{"compound": "amorphous In-Ga oxide (In:Ga = 1:2)", "system": "nearest metal to an H on metal at an O vacancy holding one H (charge -1; with two electrons trapped on metals)", "method": "r2SCAN ΔSCF", "remark": "not checked against measurements; a learned potential made the glass; some sites may ionize in a larger cell; some sites aren't minima in HSE06; some sites include a lasting rearrangement of the glass; most sites are probably less stable than at charge +1", "1-standard-deviation spread of the Ga 2p XPS chemical shift over the 21 sites at which that atom is gallium [eV]": 0.24}
{"compound": "amorphous In-Ga-Zn oxide (In:Ga:Zn = 2:1:1)", "system": "nearest metal to an H on metal at an O vacancy holding one H (charge +1)", "method": "r2SCAN ΔSCF", "remark": "not checked against measurements; a learned potential made the glass", "1-standard-deviation spread of the Ga 2p XPS chemical shift over the 8 sites at which that atom is gallium [eV]": 0.24}
{"compound": "gallium zinc oxide (amorphous, 5 Ga per 1 Zn)", "system": "nearest metal to an H on metal at an O vacancy holding one H (charge -1; with two electrons trapped on metals)", "method": "r2SCAN ΔSCF", "remark": "not checked against measurements; a learned potential made the glass; some sites include a lasting rearrangement of the glass", "1-standard-deviation spread of the Ga 2p XPS chemical shift over the 21 sites at which that atom is gallium [eV]": 0.25}
{"compound": "amorphous phase of In-Ga-Zn-O with 3:1:2 cation stoichiometry", "system": "nearest metal to an H on metal at interstitial H (charge -1)", "method": "r2SCAN ΔSCF", "remark": "not checked against measurements; a learned potential made the glass; some sites aren't minima in HSE06; some sites include a lasting rearrangement of the glass; most sites probably have a lower form", "1-standard-deviation spread of the Ga 2p XPS chemical shift over the 5 sites at which that atom is gallium [eV]": 0.21, "1-standard-deviation spread of the Zn 2p XPS chemical shift over the 13 sites at which that atom is zinc [eV]": 0.22}